Calculated properties

[RPBE on rescaled r2SCAN geometries] niobium arsenide [#109], isolated 0.68 nm thick (112) slab, 6 atomic layers thick, inequivalent surfaces, Nb-terminated top covered by an ordered nitrogen overlayer at 3.2 atoms nm⁻² (remark: not checked against measurements): adsorption energy per N atom (against ½ N2, negative if bound, without zero-point energy) = -0.99 eV